At the PET-OMAD-S (machine-learned potential) level, ordered GaAs$_{0.75}$Sb$_{0.25}$ [P$\bar{4}$m2, no. 115] shows a formation enthalpy of -0.25 eV per atom.

At the DFT (LDA) level, Ge2 Hg1 Se4 Sn1 [Cmmm, no. 65] (remark: doubtful: it includes the strain energy of another functional's geometry) shows a formation enthalpy of -0.23 eV per atom.

According to DFT-PBEsol, La1 Mg1 Ni2 Sn2 [P$\bar{3}$m1, no. 164] has a formation enthalpy of -0.52 eV per atom.

At the r²SCAN+rVV10 level, As1 Bi3 Te6 [R3m, no. 160] shows a formation enthalpy of -0.18 eV per atom.